Calculated properties

- Br⁺ loss from the rearranged gas-phase CFClBr2⁺ ion to give CFClBr: ωB97M-V//ωB97X-D3(BJ) (remark: not checked against measurements) dissociation energy at 0 K 3.84 eV
- gas-phase dissociation TiCpH3⁺ (rearranged) → TiH3⁺ (rearranged) + Cp: ωB97M-V//ωB97X-D3(BJ) (remark: not checked against measurements; unsure, as CCSD(T) disagrees) dissociation energy at 0 K 4.18 eV
- CoFCl⁺ → Cl⁺ + CoF in the gas phase: ωB97M-V//ωB97X-D3(BJ) (remark: not checked against measurements; a ground state's spin is unsure; spin-contaminated) dissociation energy at 0 K 6.34 eV
- gas-phase dissociation CH2FCH=CH2⁺ → CHFCHCH2 + H⁺, parent molecule: 3-fluoropropene: ωB97M-V//ωB97X-D3(BJ) (remark: not checked against measurements) dissociation energy at 0 K 7.19 eV
- gas-phase elimination of an atomic fluorine anion from CHF2⁻ to leave CHF: ωB97M-V//ωB97X-D3(BJ) (remark: not checked against measurements) dissociation energy at 0 K 2.21 eV
- gas-phase elimination of an atomic fluorine anion from MoF2Cl2⁻ to leave MoFCl2: ωB97M-V//ωB97X-D3(BJ) (remark: not checked against measurements) dissociation energy at 0 K 3.90 eV
- gas-phase dissociation Mo(NtBu)2H2⁻ → Mo(NtBu)H2⁻ + NtBu: ωB97M-V//ωB97X-D3(BJ) (remark: not checked against measurements; the double hybrid and the other functionals disagree) dissociation energy at 0 K 5.21 eV
- dissociation of gas-phase RuO3F⁺ into RuO2F⁺ and O: ωB97M-V//ωB97X-D3(BJ) (remark: not checked against measurements; unsure, as CCSD(T) disagrees; the double hybrid and the other functionals disagree; a ground state's spin is unsure) dissociation energy at 0 K 3.22 eV
- gas-phase reaction ReOCl⁻ → ReO⁻ + Cl: ωB97M-V//ωB97X-D3(BJ) (remark: not checked against measurements) dissociation energy at 0 K 5.26 eV
- gas-phase dissociation Cu(acac)(PF3)⁺ → Cu(acac) + PF3⁺, acac: acetylacetonato: ωB97M-V//ωB97X-D3(BJ) (remark: not checked against measurements) dissociation energy at 0 K 4.84 eV
- the gas-phase dissociation SiF3(dmp)⁺ (rearranged) → SiF3⁺ + dmp, dmp: 3-dimethylaminopropyl: ωB97M-V//ωB97X-D3(BJ) (remark: not checked against measurements) dissociation energy at 0 K 5.59 eV
- gas-phase elimination of an atomic fluorine anion from SnF4⁻ to leave SnF3: ωB97M-V//ωB97X-D3(BJ) (remark: not checked against measurements) dissociation energy at 0 K 3.65 eV
- gas-phase dissociation SiEt(OMe)⁻ → SiEt + OCH3⁻: ωB97M-V//ωB97X-D3(BJ) (remark: not checked against measurements) dissociation energy at 0 K 3.33 eV
- PtO(OH)2⁺ → O⁺ + Pt(OH)2 in the gas phase: ωB97M-V//ωB97X-D3(BJ) (remark: not checked against measurements; a ground state's spin is unsure) dissociation energy at 0 K 7.14 eV
- gas-phase elimination of an atomic chlorine anion from Si(GeH3)Cl3⁻ to leave Si(GeH3)Cl2: ωB97M-V//ωB97X-D3(BJ) (remark: not checked against measurements) dissociation energy at 0 K 1.67 eV
- the gas-phase dissociation SnClI⁺ → SnI + Cl⁺: ωB97M-V//ωB97X-D3(BJ) (remark: not checked against measurements) dissociation energy at 0 K 7.62 eV